Calculated properties

(111)-oriented B33 zirconium cobalt surface by r2SCAN => surface energy 1.88 J/m^2
(0001)-oriented Nb2Hf7C8As2 surface in P-3m1, No. 164 by r2SCAN+rVV10 => surface energy 0.27 J/m^2
(130)-oriented K2AgHF2I2 surface in C222_1, No. 20 by r2SCAN+rVV10 => surface energy 0.27 J/m^2
TiNbAl in I4mm, (105) surface by PBEsol => surface energy 2.02 J/m^2
PtGeAs in P213, (100) surface by r2SCAN => surface energy 0.75 J/m^2
(010)-oriented Sr4CuO8 surface in Cc, No. 9 by r2SCAN+U+rVV10 => surface energy 0.52 J/m^2
TaNb in Cmmm, (131) surface by r2SCAN => surface energy 2.68 J/m^2
(0001)-oriented Ta2Ni2Mg2O9 surface in P-3c1, No. 165 by r2SCAN => surface energy 1.13 J/m^2
NaTi2Ta2N5 in C2/m, (31-2) surface by PBEsol => surface energy 1.27 J/m^2
(110)-oriented MoTa6TiP8 surface in Cmm2, No. 35 by PBEsol => surface energy 2.53 J/m^2
(131)-oriented NiCo2Ge3 surface in Cmmm, No. 65 by r2SCAN => surface energy 1.43 J/m^2
LiCu2TaTe4 in P-42m, (103) surface by r2SCAN+rVV10 (remark: perhaps lowered by a distortion) => surface energy 0.45 J/m^2